Calculated properties

- formation of Ti₅Si₃(s) + 20 SiCl₃I(g) + 16 H₂(g) + 7 SiH₄(g) from 5 TiI₄(g) + 30 SiH₂Cl₂(g): rev-vdW-DF2 (remark: this method missed its lab check, putting depositions too far uphill) ΔE_rxn (electronic) 3.35 eV, Gibbs free energy of reaction at 200 °C and 1 bar partial pressure of each gas 0.56 eV, Gibbs free energy of reaction at 300 °C and 1 bar partial pressure of each gas 0.14 eV, Gibbs free energy of reaction at 400 °C and 1 bar partial pressure of each gas -0.30 eV
- the reaction 7 AlH3(N(CH3)3)(g) + ZrCl4(g) → ZrAl3(s) + 4 AlH2Cl(g) + 7 N(CH3)3(g) + 13/2 H2(g): rev-vdW-DF2 (remark: this method missed its lab check, putting depositions too far uphill) ΔE_rxn (electronic) 2.93 eV, Gibbs free energy of reaction at 200 °C and 1 bar partial pressure of each gas -3.55 eV, Gibbs free energy of reaction at 300 °C and 1 bar partial pressure of each gas -4.78 eV, Gibbs free energy of reaction at 400 °C and 1 bar partial pressure of each gas -6.01 eV